DFT results

K2AgBr7 (space group I4/mmm, #139) | PBEsol | lowest optical-branch frequency at the BZ center (negative for an imaginary mode) -38.33 cm-1
ZnGaF5 (space group Immm, #71) | MACE-MPA-0 (machine-learned potential) | cell volume per atom 13 Å³/atom
BaRa2Sc3Si3H3 (space group R3, #146) | LAK | orientationally averaged effective hole mass (harmonic average) 1.148 m0
Ag2ZrSe3 (space group Cmc2_1, #36) | PBEsol | orientationally averaged effective hole mass (harmonic average) 0.479 m0
Al5PAs2Sb2 (space group I-4m2, #119) | PET-OMAD-S+D3(BJ) (machine-learned potential) (remark: without LO-TO splitting) | highest optical phonon frequency at Γ 404 cm-1
GaAl7P2As6 (space group Pm) | LAK (remark: doubtful) | electron effective mass m* 0.36 m0
Hf2Sn3S6Se4 (space group P3m1, #156), at 1 GPa | rev-vdW-DF2 | orientationally averaged effective hole mass (harmonic average) 0.335 m0
tetragonal SrCuO2, -0.75% [001] uniaxial strain | rMS-RPBEl | cell volume per atom 14 Å³/atom
Nb3ZnIn2 (space group P4/mmm, #123), at 9 GPa | PBEsol+DMFT | largest screened d-shell local moment in the paramagnetic phase 0.082 μB | largest unscreened (instantaneous) d-shell local moment 1.731 μB | quasiparticle mass enhancement 1.115
Hf6CO2 (space group P-31m, #162) | PBEsol | C33 311.3 GPa | C44 75.57 GPa | ν_H 0.300 | polycrystalline P-wave velocity 4.663 km/s | polycrystalline transverse sound velocity 2.492 km/s | Debye temperature (elastic) 334.2 K
CaLiGa3 (space group I-4m2, #119) | PET-MAD-S 1.6 (machine-learned potential) | C44 40.19 GPa | ν_H 0.213 | polycrystalline P-wave velocity 4.689 km/s | polycrystalline transverse sound velocity 2.830 km/s | Debye temperature (elastic) 346.9 K
Ca2GeF8 (space group C2/m) | r2SCAN (remark: doubtful) | orientationally averaged effective hole mass (harmonic average) 3.332 m0